DFT results

ωB97X-D3(BJ) gives the transition state for the gas-phase addition reaction OsO$_4$ + H$_2$S → OsO$_3$(OH)(SH) (singlet reaction channel) a r(H–S) for the bond being broken of 1.64 Å, a Mayer bond order (MBO) of the H–S bond being broken of 0.53, a length of the developing osmium–sulfur bond of 2.68 Å, a MBO of the forming Os–S bond of 0.57, a length of the developing hydrogen–oxygen bond of 1.21 Å and a MBO of the forming H–O bond of 0.44.